formula; space group; method; computed bandgap [eV]
LaMoN3; R3c; HSE06 hybrid DFT; 1.98
Zn4MnSe4S; Imm2, orthorhombic; HSE06 hybrid DFT; 2.69
Cu2Fe3V(PO4)6; P1; HSE06 hybrid DFT; 2.40
ScMnPt2; Pmmm, orthorhombic; r2SCAN meta-GGA; 0.00
BaCu2(PO4)2; P-1, triclinic; HSE06 hybrid DFT; 3.95
V2Fe3; I4/mmm, tetragonal; r2SCAN meta-GGA; 0.00
Li3Tl2NiO6; C2/m; r2SCAN+U; 0.64
RaSrTe2; R-3m, rhombohedral; r2SCAN+rVV10; 2.05
CuSc5Se8; F-43m; HSE06 hybrid DFT; 1.86
Sr8AgBi5; I-4, tetragonal; HSE06 hybrid DFT; 1.12
YZrSbO6; P-31c; HSE06 hybrid DFT; 5.45
CsNbO3 (caesium niobate); P2_1/c, monoclinic; HSE06 hybrid DFT; 5.06